DFT results

monoclinic hafnium oxide, carbon replacing hafnium, q = -4, off-site relaxation to a geometry resembling C_i + neighboring vacancy / hybrid DFT (HSE06) / distance from C to O (the 5th nearest O among the neighbors of C and of its starting site) 3.49 Å / stretching force constant between C and O (the 5th nearest O among the neighbors of C and of its starting site) -0.5 eV/Å² / distance from C to O (the 6th nearest O among the neighbors of C and of its starting site) 4.17 Å / stretching force constant between C and O (the 6th nearest O among the neighbors of C and of its starting site) 0.0 eV/Å² / distance from C to O (the 7th nearest O among the neighbors of C and of its starting site) 4.48 Å / stretching force constant between C and O (the 7th nearest O among the neighbors of C and of its starting site) -0.1 eV/Å²
beta-gallium oxide (space group C2/m, monoclinic), carbon replacing oxygen, 3-fold O site with 2 tetrahedral Ga neighbors, q = +4, C relaxes off-site into a C_i–V_O-like configuration / DFT (r2SCAN) / distance from C to O (the nearest O among the neighbors of C and of its starting site) 1.25 Å / distance from C to O (the 2nd nearest O among the neighbors of C and of its starting site) 1.36 Å / distance from C to Ga (the nearest Ga among the neighbors of C and of its starting site) 2.09 Å / distance from C to Ga (the 2nd nearest Ga among the neighbors of C and of its starting site) 2.61 Å / distance from C to Ga (the 3rd nearest Ga among the neighbors of C and of its starting site) 3.82 Å